DD-PBE0 on HSE06 geometries gives a N-for-O substitution complexed with interstitial Cu (N<sub>O</sub>–Cu<sub>i</sub>) in monoclinic hafnium dioxide (P2<sub>1</sub>/c) (charge +1, spin 1/2, on the O site with 3 Hf at a mean 2.08 Å, about C1 symmetry, nucleus: Hf with 6 O at 2.05 to 2.23 Å and 1 N at 2.14 Å, 2.9 Å from the atom with the most spin) (remark: hardly checked against measurements for such a metal; the isotropic part lacks core polarization) an A<sub>iso</sub>(¹⁷⁷Hf) of -5.87 MHz and a dipolar ¹⁷⁷Hf hyperfine coupling constant T (A∥ = a<sub>iso</sub> + 2T) of -0.16 MHz. DD-PBE0 on HSE06 geometries predicts that W on Hf's site next to a vacancy of Hf in HfZrO4 (Pc) (polar orthorhombic phase, Hf and Zr in alternate (001) planes, charge -1, spin 1/2, about C1 symmetry, nucleus: Hf with 7 O at 2.02 to 2.29 Å, 3.26 Å from the atom with the most spin) (remark: this charge is never the stable one; the isotropic part lacks core polarization) has an A<sub>iso</sub>(¹⁷⁷Hf) of -2.73 MHz and a dipolar ¹⁷⁷Hf hyperfine coupling constant T (A∥ = a<sub>iso</sub> + 2T) of -0.12 MHz. DD-PBE0 on HSE06 geometries gives a Sc-for-Hf substitution (ScHf) in hafnium(IV) silicate (HfSiO<sub>4</sub>) (I4<sub>1</sub>/amd) (charge +1, spin 1, about C1 symmetry, nucleus: Hf with 8 O at 2.06 to 2.28 Å, 4.07 Å from the atom with the most spin) (remark: a lower, rearranged state exists; the isotropic part lacks core polarization) an A<sub>iso</sub>(¹⁷⁷Hf) of -9.09 MHz and a dipolar ¹⁷⁷Hf hyperfine coupling constant T (A∥ = a<sub>iso</sub> + 2T) of -0.34 MHz.